Calculated properties

| Crystal | Symmetry | Case | Theory | Remark | WF [eV] |
|---|---|---|---|---|---|
| VSnSSe3 | Pm | sheet, 2 layers | rVV10 | doubtful | 5.63 |
| Mg3Zn2Sn | P4/mmm | (110) surface, 4.7 Å film | PBEsol | doubtful | 3.82 |
| intermetallic LaCu₂ | - | (110) film, thickness of about 13 Å, with substitution of the outermost Cu by Au | vdW-DF-cx | - | 2.98 |
| intermetallic YNi₂Ga | - | (11-20) film, approximately 12 Å thick, indexed in the ordered unit cell, with In on the outermost Ga sites | HSE06 | - | 4.25 |
| intermetallic Sc₅Ag₄Al(110) | P4/mmm | 9.6 Å slab | r²SCAN | - | 3.71 |
| intermetallic La₂InGa(110) | Fm-3m | 10.8 Å slab | r²SCAN | - | 2.82 |
| intermetallic IrRhAl₂(110) | Fm-3m | 4.2 Å slab | BEEF-vdW | doubtful | 5.12 |
| intermetallic Mg₈La | - | (110) film, thickness ≈ 14 Å, indexed as {100} in the underlying cubic cell | HSE06 | - | 3.38 |